## ZrTi₃O₈ (C222), V_{O}⁰ defect (site 3 of 3), 36-atom cell, from the pure elements
MACE-MPA-0+D3(BJ) (machine-learned potential) results
formation enthalpy: 4.52 eV

## Cd₂AsP₃ (C2), As_{Cd}⁰ defect, 24-atom cell, from the pure elements
vdW-DF-C09 results
remark: doubtful: it includes the strain energy of another functional's geometry
formation enthalpy: 1.73 eV

## Pt₃Pd₃GeSi₂ (P31m), V_{Si}⁰ defect, 27-atom cell, from the pure elements
GGA-PBE results
formation enthalpy: 2.86 eV

## ScAl₃N₄ (Pm3̄m), V_{Al}⁰ defect, 32-atom cell, from the pure elements
r²SCAN results
formation enthalpy: 7.39 eV

## Nb₂CSn MAX phase, Cᵢ⁰ defect, 32-atom cell, from the pure elements
GGA-PBEsol results
formation enthalpy: 3.02 eV

## SnF2 (P212121), neutral Cu interstitial, 24-atom cell, Sn-rich
LAK results
remark: doubtful: it includes the strain energy of another functional's geometry
formation enthalpy: 2.95 eV

## trigonal Se (P3221), neutral Cu interstitial, 27-atom cell, from the pure elements
r2SCAN+D3(BJ) results
remark: doubtful: it includes the strain energy of another functional's geometry
formation enthalpy: 1.36 eV

## MgCdZn₄O₆ (P3m1), V_{Zn}⁰ defect (site 3 of 4), 36-atom cell, from the pure elements
MACE-MPA-0 (machine-learned potential) results
formation enthalpy: 4.70 eV